r2SCAN+rVV10 predicts that LaPtGa (Pnma) has a net spin moment of 0.00 Bohr magnetons per atom.
r2SCANh gives Hf24C2N30 (P1) a mean atomic volume of 10.8 Å^3/atom.
r²SCAN gives bismuth orthoborate (P63) a net spin moment of 0.00 Bohr magnetons per atom.
G₀W₀@r2SCAN gives Cd2Zn2PSe2I (Pc) (start: r²SCAN) a smallest direct quasiparticle gap from G0W0 on top of r2SCAN of 2.38 eV and an energy of the minimum direct gap above Eg in r²SCAN-based G₀W₀ of 0.00 eV.
r²SCAN predicts that Fe3Si (Fm-3m) has a bulk modulus of 176 GPa.
r2SCAN+rVV10 predicts that Co20TaSe42 (R-3) has a crystallographic density Dx of 6.81 g/cm³, a decomposition energy (negative if stable) of 59 meV per atom, a cohesive energy per atom of 3.85 eV per atom and an electronic DOS g(EF) of 0.50 per eV per atom.
r²SCAN gives Ba2HfS5 (barium hafnium sulfide) (P-1) a ΔEf of -1.92 eV per atom.
r²SCAN predicts that the (110) germanium disulfide surface (I-42d) has an E_surf of 0.49 J m⁻².